Computed values

ordered Hg0.5Mg0.5Se (P6_3mc) by PBEsol => B_0 49 GPa
AlGaO3 (Cm) by PBE => directional harmonic mean hole mass ⟨1/m_h*⟩⁻¹ 4.026 m_0
SbTe2, sheet by r2SCAN => electronic density of states near the Fermi level (within about 0.2 eV) 0.614 states/eV per atom
MnFe4 (R-3m) by revTPSS (remark: doubtful) => volume 10.0 Å3/atom
Al2GaMn2Si (P4mm) by PBE => magnetization M 0.63 μ_B/atom
KScZr2O6 (I-42m) by PBE+U => calculated smallest valence-to-conduction band gap at the same k-point 3.240 eV
CoTe (cobalt(II) telluride) (P6_3/mmc) by RPBE => volume 18.0 Å3/atom
AgAl3 (Pm-3m), constrained to the Pt3Ag lattice by MACE-MPA-0 (machine-learned potential) => B_0 108 GPa
Cd6S2Se3Te (P31m) by LDA => electron effective mass 0.06 m_0
Al2BaHfO6 (R32), external pressure of 4.5 GPa by HSE06@PBE => calculated smallest valence-to-conduction band gap at the same k-point 5.055 eV
ordered GaSe0.5S0.5 (P3m1), uniaxial strain ε = +3% along [1-100] by HSE06@PBE => calculated electronic band gap 1.44 eV
PtS (platinum(II) sulfide) (P4_2/mmc), (100)-plane biaxial strain: +3%, cell clamped out of plane by MACE-MPA-0 (machine-learned potential) => strain energy per atom 33.24 meV atom⁻¹, half-trace of the in-plane stress tensor (compression negative) 8.680 GPa